DFT results

Within HSE03, the (110) cubic MnRhNiGa surface (F-43m, #216) (thickness t = 6.2 Å) is found to have a work function Φ of 4.36 eV. Neutral H in an interstitial position in trigonal BaPbOsO6 (P312, #149) (vs. pure elements, 27 atoms/cell) was studied in DFT (r2SCAN) (remark: doubtful: it includes the strain energy of another functional's geometry), where its formation energy equals -1.06 eV. Within hybrid DFT (HSE06), Pb substituting for Sn in chalcopyrite ZnSnAs2 (I-42d) (1 in 8) is found to have a lattice parameter a of 5.901 Å, a c lattice constant of 11.80 Å, an average of the 4 shortest interatomic distances from the doping site of 2.691 Å and a change in average atomic volume of 0.623 %. Within hybrid DFT (HSE06), a neutral vanadium vacancy defect in tetragonal VPd2NiGe2 (P-4m2, #115) (cell size N_atoms = 24) is found to have an electronic DOS in a window of about ±0.4 eV centered on the Fermi energy of 0.281 states/eV per atom, a spin polarization near the Fermi level of -30.86 %, a total magnetization of the cell of 11.23 μ_B and a max. atomic spin moment ms of 2.365 μ_B. tetragonal Ga2Al4P3Sb3 (P-4m2, #115) was studied in PET-MAD-S 1.6 (machine-learned potential), where its K0 equals 62 GPa. the (11-20) rhombohedral Pt2CuZn surface (R-3m, #166) (thickness t = 4.1 Å) was studied in MACE-MPA-0 (machine-learned potential), where its surface energy per unit area equals 1.61 J/m2. Within hybrid DFT (HSE06), tetragonal Y4ScS4 (I4/m, #87) (remark: doubtful: it includes the strain energy of another functional's geometry) is found to have an E_form of -1.93 eV atom⁻¹. Within rMS-RPBEl, a Cd dopant on a Ga site in cubic TiIrZnGa (F-43m, #216) (1 of 8 replaced) is found to have a computed maximum bandgap in the neighbourhood of the Fermi energy of 0.218 eV and a computed gap between the highest occupied and lowest unoccupied levels of 0.000 eV. A neutral Al vacancy defect (next to 6 Al and 6 Cu) in rhombohedral Pt2Cu3Al2 (R3m, #160) (vs. pure elements, 28 atoms/cell) was studied in DFT-PBEsol, where its formation energy equals 1.36 eV. trigonal Sn3SSe5 (P31m, #157) was studied in DFT (LDA), where its electron band mass equals 0.25 m_e. monoclinic Al4BN2As3 (Cm, #8) was studied in DFT (r2SCAN), where its computed energy gap equals 0.00 eV. 9R-BaRuO3 was studied in hybrid DFT (HSE06), where its electronic DOS in a window of about ±0.4 eV centered on the Fermi energy equals 0.354 states/eV per atom. Cr substituting for W in TaWMoP3 (R3) (1 in 4) was studied in DFT-PBEsol, where its substitutional energy equals 0.16 eV. orthorhombic Ag2SnSe3 (Fdd2, #43) was studied in MACE-MPA-0 (machine-learned potential), where its K0 equals 38 GPa. the (100) tetragonal BaSrW2O8 surface (I-4m2, #119) (thickness t = 11.8 Å) was studied in DFT (r2SCAN), where its VBM depth below vacuum equals 7.52 eV. A Bi dopant on a P site in orthorhombic Ca5SbP2 (Fmmm, #69) (1 of 8 replaced) was studied in r²SCAN+SOC, where its electronic DOS in a window of about ±0.4 eV centered on the Fermi energy equals 0.277 states/eV per atom.